Calculated properties

We ran r²SCAN+rVV10 on a free-standing (111) film of 8 cation layers cut from polar orthorhombic (Pca21) HfO2 (polar axis c, with 4 H2O taken up on each face per 45 Å² cell) (remark: not checked against measurements) and found that its avg. OH–cation bond length (CN 2, positive polar face) is 2.17 Å, its ⟨q_Bader⟩ for OH coordinated by 2 cations on the positive polar face is -0.70 e, its avg. OH–cation bond length (CN 3, positive polar face) is 2.28 Å, its ⟨q_Bader⟩ for OH coordinated by 3 cations on the positive polar face is -0.69 e, its mean metal–H2O distance for H2O bonded to 1 metal atom at the positive polar face is 2.41 Å and its mean net charge from Bader analysis of H2O with 1 cation neighbour on the polarisation's positive face is -0.01 e.